formation of the Mo(CO)⁺/NO⁻ ion pair in electron collisions with free Mo(CO)(NO) molecules
functional: PBE0-D3(BJ)//ωB97X-D3(BJ)
remark: not checked against measurements; a ground state's spin is unsure
0 K thermochemical threshold energy: 9.15 eV

dissociation of adsorbed (CH3)3CNH2 into adsorbed CH3C(CH2)(CH3)NH2 and H on Cu(111)
functional: rev-vdW-DF2
remark: not checked against measurements
ΔrE for separately adsorbed species: 0.83 eV

a 2-atom Fe cluster on Si(111), with one H on each top Si atom, lowest form found, including any reaction with the surface
functional: rev-vdW-DF2
remark: the same calculation in r2SCAN+rVV10 missed its lab check; it reacts with the surface, and a lower structure may well be missing
−E_form per atom of the adsorbed cluster, relative to isolated adatoms (positive = stable): 0.12 eV
formation energy per atom relative to the bulk metal: 2.11 eV
energy released per atom on forming the adsorbed cluster from free gas-phase atoms (positive if exothermic): 2.92 eV

P21/c monoclinic phase of Hf0.5Zr0.5O2 with Sr dopants at 3.12% of cation sites and charge-neutralizing O vacancies at 1.56% of sites, clamped to the polar phase's (001) plane at -3% biaxial strain, in its own lowest orientation, one quasi-random Zr16Hf15SrO63 cell
functional: LDA
remark: not checked against measurements
average clamped static dielectric constant: 17.6
static κ normal to the film at fixed strain, long axis out-of-plane, 2-fold axis in-plane: 15.3
mean optical dielectric constant: 5.15
lowest eigenvalue of the clamped static dielectric tensor: 15.1
intermediate principal value of the clamped static dielectric tensor: 18.3
largest principal low-frequency dielectric constant, clamped (fixed strain): 19.4